Calculated properties

Within DFT (r2SCAN), NaBeH3 (space group Cmcm) is found to have a ρ of 0.82 g/cm3, a decomposition energy (negative if stable) of 83 meV per atom and a cohesive energy E_c of 2.56 eV atom⁻¹.
Within DFT (r2SCAN), monoclinic Ba₂LaNbO₆ (space group No. 12) is found to have a ρ of 6.18 g/cm3 and a cohesive energy E_c of 6.44 eV atom⁻¹.
Within DFT (r2SCAN), L10 TiGa is found to have a ρ of 6.33 g/cm3, a decomposition energy (negative if stable) of -18 meV per atom, a cohesive energy E_c of 4.29 eV atom⁻¹ and a DOS at the Fermi level of 0.61 per eV per atom.
Ru2HfGa (space group Fm-3m) was studied in DFT (r2SCAN), where its ρ equals 12.34 g/cm3, its decomposition energy (negative if stable) equals 17 meV per atom, its cohesive energy E_c equals 6.09 eV atom⁻¹ and its DOS at the Fermi level equals 0.88 per eV per atom.
Within DFT (PBE), tetragonal Nb₂RhH₂ (space group No. 139) is found to have a ρ of 9.01 g/cm3, a decomposition energy (negative if stable) of -19 meV per atom, a cohesive energy E_c of 5.18 eV atom⁻¹ and a DOS at the Fermi level of 0.23 per eV per atom.
Within DFT (r2SCAN), Na2Nb2O5F2 (space group I41md) is found to have a ρ of 4.02 g/cm3, a decomposition energy (negative if stable) of 16 meV per atom and a cohesive energy E_c of 5.73 eV atom⁻¹.
monoclinic PbGeBr₂Cl₂ (space group No. 6) was studied in optB86b-vdW, where its ρ equals 4.60 g/cm3.
Measurements on CoSi (P213) find a density of 6.65 g/cm³ (cubic). B20 CoSi (space group P213) was studied in DFT (r2SCAN), where its ρ equals 6.86 g/cm3, its decomposition energy (negative if stable) equals -105 meV per atom, its cohesive energy E_c equals 5.18 eV atom⁻¹ and its DOS at the Fermi level equals 0.14 per eV per atom.